First-principles data

Task: estimate the PBEsol result for SrSb₂SnO₆ (space group #146).
Answer: compression modulus 28 GPa

Q: What does HSE06 give for ordered Sc₀.₅Ga₀.₅N (space group #129) (at the lattice parameters of ScAlN₂)?
A: The calculated direct band gap is 1.406 eV.

Q: What does HSE06 give for ordered Mg₀.₄Zn₀.₆S (space group #160)?
A: The calculated direct band gap is 3.507 eV.

Task: estimate the SevenNet-0 (machine-learned potential) result for Pt₇Ni₂ (space group #162) ((112̄0) in-plane biaxial strain of +2.4%, no out-of-plane cell relaxation).
Answer: energy difference ΔE with respect to the unstrained lattice 23.05 meV/atom and average in-plane normal stress (+ tensile, − compressive) 9.841 GPa